First-principles data

YScAlN3 (space group C2/c); DFT-HSE06 (remark: doubtful: it includes the strain energy of another functional's geometry); formation energy referenced to the Immm phases of Sc2AlN3 and Y2AlN3: 36.25 meV per atom
Al2N6Sc3Y (space group C2); PET-OMat-S (machine-learned potential) (remark: doubtful: the cell and its end members may not have kept one structure); formation energy referenced to the Immm phases of Sc2AlN3 and Y2AlN3: 23.36 meV per atom